Hf2 S3 Se3 (Pm) by HSE06 → calculated band gap E<sub>g</sub> 1.31 eV